DFT results

Compound & Symmetry & System & Functional & Remark & Result & observed \\
\hline
orthorhombic Pb$_3$HfTi$_2$O$_9$ & Pmm2, no. 25 & - & revTPSS & doubtful & orientationally averaged effective hole mass (harmonic average) 0.534 m_0 & - \\
Bi2VAsO8 & I-4 & +1.6% biaxial strain in the (110) plane & PBEsol & doubtful & orientationally averaged effective hole mass (harmonic average) 1.137 m_0 & - \\
trigonal ordered Sc$_{0.5}$In$_{0.5}$N & P$\bar{3}$m1, no. 164 & - & PBEsol & - & orientationally averaged effective hole mass (harmonic average) 0.415 m_0 & - \\
orthorhombic Zr$_3$Ge$_3$N$_8$ & Imm2, no. 44 & - & PBE & doubtful & orientationally averaged effective hole mass (harmonic average) 2.640 m_0 & - \\
rhombohedral ordered Mg$_{0.6}$Zn$_{0.4}$O & R$\bar{3}$m, no. 166 & +1.5% uniaxial strain parallel to [0001] & LDA & - & orientationally averaged effective hole mass (harmonic average) 1.152 m_0 & - \\
WZ GaAs & - & - & PBEsol & - & orientationally averaged effective hole mass (harmonic average) 0.079 m_0 & GaAs (zincblende, F-43m): hole mass 0.45 m_e \\
rhombohedral ordered AgTa$_{0.5}$Nb$_{0.5}$O$_3$ & R3, no. 146 & - & PBE & doubtful & orientationally averaged effective hole mass (harmonic average) 2.089 m_0 & - \\
SnSiO4 & I41md & - & PBEsol & - & orientationally averaged effective hole mass (harmonic average) 1.375 m_0 & - \\
monoclinic ordered Hf$_{0.5}$Ti$_{0.5}$O$_2$ & P2$_1$/c, no. 14 & - & PBEsol & - & orientationally averaged effective hole mass (harmonic average) 2.749 m_0 & - \\
PbCl$_2$ & - & 2D form, constrained to the PbBr$_2$ lattice & optB88-vdW & - & orientationally averaged effective hole mass (harmonic average) 1.773 m_0 & - \\
rhombohedral ordered In$_{1.5}$Al$_{0.5}$O$_3$ & R3, no. 146 & +1.5% (11$\bar{2}$0) biaxial strain, out-of-plane dimension fixed & PBEsol & doubtful & orientationally averaged effective hole mass (harmonic average) 2.446 m_0 & - \\
rhombohedral CdInAlO$_4$ & R3m, no. 160 & - & PBEsol & - & orientationally averaged effective hole mass (harmonic average) 2.708 m_0 & - \\
PbHgSe2 & P3m1 & - & LDA & - & orientationally averaged effective hole mass (harmonic average) 0.435 m_0 & - \\
CuAu-ordered Ga$_{0.5}$Al$_{0.5}$As & - & - & PBE & - & orientationally averaged effective hole mass (harmonic average) 0.133 m_0 & - \\
monoclinic CuGaW$_2$O$_8$ & P2, no. 3 & +1.5% (010) biaxial strain, out-of-plane dimension fixed & PBE & doubtful & orientationally averaged effective hole mass (harmonic average) 3.483 m_0 & - \\
trigonal ordered In$_{0.75}$Ga$_{0.25}$Te$_{0.5}$S$_{0.5}$ & P3m1, no. 156 & +1.5% (0001) biaxial strain & r²SCAN & - & orientationally averaged effective hole mass (harmonic average) 0.295 m_0 & - \\
tetragonal PbZrO$_3$ & P4mm, no. 99 & +2% (001) biaxial strain, out-of-plane dimension fixed & PBEsol & - & orientationally averaged effective hole mass (harmonic average) 0.626 m_0; average of the two in-plane principal stresses (tension taken as positive) 5.828 GPa & - \\
PbSnO$_2$ & - & 2D form, ε$_{yy}$ = +2%, other strain components zero, y in-plane and ⊥ shortest lattice vector & MS2 & - & orientationally averaged effective hole mass (harmonic average) 4.015 m_0 & - \\
monoclinic LiAsP$_3$O$_{10}$H & C2, no. 5 & - & PBEsol & - & orientationally averaged effective hole mass (harmonic average) 1.240 m_0 & - \\
thortveitite-type In$_2$Si$_2$O$_7$ & - & - & PBE+D3(BJ) & doubtful & orientationally averaged effective hole mass (harmonic average) 2.068 m_0 & - \\
InCl$_3$ & - & 2D form & LDA & doubtful & orientationally averaged effective hole mass (harmonic average) 1.366 m_0 & - \\
monoclinic ordered In$_{0.8}$Al$_{0.2}$P$_{0.2}$As$_{0.8}$ & Cm, no. 8 & - & r²SCAN & - & orientationally averaged effective hole mass (harmonic average) 0.115 m_0 & - \\
trigonal Ga$_5$InN$_6$ & P3m1, no. 156 & - & PBE & - & orientationally averaged effective hole mass (harmonic average) 0.489 m_0 & - \\
rhombohedral ordered AlAs$_{0.5}$Sb$_{0.5}$ & R3m, no. 160 & - & PBEsol & - & orientationally averaged effective hole mass (harmonic average) 0.216 m_0; polycrystalline shear modulus in the Voigt-Reuss-Hill approximation 32.69 GPa; E$_{VRH}$ 83.18 GPa; elastic stiffness c11 109.4 GPa; elastic stiffness c12 37.99 GPa & - \\
rhombohedral AlGaO$_3$ & R3c, no. 161 & +0.5% uniaxial strain parallel to [0001] & LDA & - & orientationally averaged effective hole mass (harmonic average) 1.441 m_0; total energy per atom referenced to zero strain 0.205 meV per atom; uniaxial stress (tension positive) 1.779 GPa & - \\
orthorhombic BeBrCl & Ima2, no. 46 & -2% uniaxial strain parallel to [001] & GLLB-SC & doubtful & orientationally averaged effective hole mass (harmonic average) 4.377 m_0 & - \\
rhombohedral ordered Hg$_{0.2}$Zn$_{0.8}$S$_{0.6}$Se$_{0.4}$ & R3m, no. 160 & - & PBEsol & - & orientationally averaged effective hole mass (harmonic average) 0.318 m_0 & - \\
monoclinic ordered Ge$_{0.25}$Si$_{0.75}$O$_2$ & C2/m, no. 12 & +1% (001) biaxial strain, out-of-plane dimension fixed & PBE & - & orientationally averaged effective hole mass (harmonic average) 1.327 m_0 & - \\
In3GaO6 & R3 & -0.8% biaxial strain in the (0001) plane & PBE & doubtful & orientationally averaged effective hole mass (harmonic average) 1.615 m_0 & - \\
WTe2 & - & sheet & PBEsol & - & orientationally averaged effective hole mass (harmonic average) 0.419 m_0; average in-plane Young's modulus of the sheet 96.82 N/m & - \\
24R-SiC & R3m, no. 160 & - & optB88-vdW & - & orientationally averaged effective hole mass (harmonic average) 0.641 m_0 & SiC (α, P63mc): hole mass 1 m_e (weighted average) \\
tetragonal ordered ZnS$_{0.5}$Se$_{0.5}$ & P$\bar{4}$m2, no. 115 & +0.75% (110) biaxial strain & PBE & - & orientationally averaged effective hole mass (harmonic average) 0.306 m_0; total energy per atom referenced to zero strain 0.533 meV per atom; average of the two in-plane principal stresses (tension taken as positive) 0.590 GPa & - \\